Calculated properties

Task: estimate the r2SCAN-D4//ωB97X-D3(BJ) result for dissociative electron attachment to gas-phase C2H3F yielding F⁻ and C2H3 (parent molecule: fluoroethylene) (remark: not checked against measurements).
Answer: thermochemical threshold at 0 K 1.89 eV

Task: estimate the r2SCAN-D4//PBE0-D3(BJ) result for the gas-phase reaction [W(NH2)5]2 → 2 W(NH2)5 (remark: not checked against measurements; a ground state's spin is unsure).
Answer: dissociation enthalpy at 298 K 59.7 kJ mol⁻¹